{"compound": "SrAu5", "space_group": "P6/mmm", "method": "WC", "density of states within about 0.2 eV of the Fermi energy [states/eV per atom]": 0.348}
{"compound": "Nb2Ru2TaW", "space_group": "P4mm, #99", "system": "(110)-plane biaxial strain: +1.5%, cell clamped out of plane", "method": "rev-vdW-DF2", "density of states within about 0.2 eV of the Fermi energy [states/eV per atom]": 0.891}
{"compound": "MnSTe", "space_group": "P-6m2, #187", "system": "at the lattice parameters of ReSTe", "method": "rev-vdW-DF2", "density of states within about 0.2 eV of the Fermi energy [states/eV per atom]": 0.720, "DOS spin polarization near EF [%]": 21.89, "max. atomic spin moment ms [μ_B]": 2.077}
{"compound": "HfCoSi", "space_group": "F-43m", "method": "GGA-PBEsol", "density of states within about 0.2 eV of the Fermi energy [states/eV per atom]": 1.715, "mean Fermi velocity ⟨vF⟩ [10⁵ m/s]": 1.653, "DOS spin polarization near EF [%]": -8.63, "max. atomic spin moment ms [μ_B]": 0.163}